First-principles data

## alpha-quartz silicon(IV) oxide (space group P3_221), (O_i–C_Si) defect complex, charge 0, atom: C with 4 O at 1.38 to 1.41 Å, part of the defect
r2SCAN ΔSCF results
remark: such values missed their lab check
C 1s XPS chemical shift vs. C on the Si site (q = 0): -0.53 eV
initial-state contribution to the C 1s core-level shift relative to substitutional C on the Si site in charge state 0: -0.44 eV
final-state relaxation contribution to the C 1s BE shift (reference: C on the Si sublattice at charge 0): -0.09 eV